Computed values

HSEsol predicts that Ag replacing Pt (next to 8 Al, 1 Cu, 4 Ni and 1 Pt) in Pt2Ni3CuAl6 intermetallic (Cm) (substituted fraction x = 1/6) has a mean density of states in a window of roughly ±0.4 eV centred on E_F of 0.207 states/eV per atom. MS0 predicts that Ta3Mn7FeAl intermetallic (P3m1) has a mean density of states in a window of roughly ±0.4 eV centred on E_F of 0.919 states/eV per atom, a spin polarisation in the vicinity of the Fermi level of 20.15 % and a maximum atom-resolved spin moment of 1.845 Bohr magnetons. DFT-PBEsol predicts that Ru5NiPt2 intermetallic (C2/m) has a mean density of states in a window of roughly ±0.4 eV centred on E_F of 1.204 states/eV per atom and an energy of mixing ΔE_mix (reference states: Ru5Pt3 and Ru5Ni3, both in space group C2/m) of 13.81 meV atom⁻¹. DFT-r2SCAN predicts that Ag5Al intermetallic (C2/m) has a mean density of states in a window of roughly ±0.4 eV centred on E_F of 0.256 states/eV per atom. v2-sregTM predicts that YScCSe (P-3m1) has a mean density of states in a window of roughly ±0.4 eV centred on E_F of 0.093 states/eV per atom. DFT-PBEsol gives a neutral Rh vacancy (site 3 of 3) in La2IrRh3Ga4 (P-4m2) (30-atom cell) a mean density of states in a window of roughly ±0.4 eV centred on E_F of 0.551 states/eV per atom. DFT-HSE06 gives a neutral Sn vacancy in Y3RuAl3Sn2 (P31m) (27-atom cell) a mean density of states in a window of roughly ±0.4 eV centred on E_F of 0.286 states/eV per atom. Experimentally, Fe3Ga (Fm-3m) has an ordered moment of 2.18 μB (for Fe, 298 K, site D). DFT-r2SCAN predicts that Fe3Ga (I4/mmm) (remark: doubtful: it relaxed to a cell whose proportions differ from the given one's by over 8%) has a mean density of states in a window of roughly ±0.4 eV centred on E_F of 0.563 states/eV per atom, a spin polarisation in the vicinity of the Fermi level of -38.36 % and a maximum atom-resolved spin moment of 2.649 Bohr magnetons. DFT-HSE06 predicts that Ta replacing Nb (site 1 of 2) in monoclinic Nb6C5 (substituted fraction x = 1/18) has a mean density of states in a window of roughly ±0.4 eV centred on E_F of 0.281 states/eV per atom. DFT-HSE06 gives Ga replacing Zn in BaNi3Zn2 intermetallic (P6/mmm) (8.33% Ga doping) a mean density of states in a window of roughly ±0.4 eV centred on E_F of 0.316 states/eV per atom. r²SCAN+SOC predicts that Hf replacing Zr (site 2 of 3) in Zr3Al2 intermetallic (P4_2/mnm) (substituted fraction x = 1/24) has a mean density of states in a window of roughly ±0.4 eV centred on E_F of 0.940 states/eV per atom. vdW-DF-cx gives a neutral Pt vacancy (4-fold site) in La2MnPt3As4 (P-4m2) (30-atom cell) (remark: not the ground state) a mean density of states in a window of roughly ±0.4 eV centred on E_F of 0.507 states/eV per atom, a spin polarisation in the vicinity of the Fermi level of -30.93 %, a total spin magnetic moment of the cell of 10.75 Bohr magnetons and a maximum atom-resolved spin moment of 3.537 Bohr magnetons.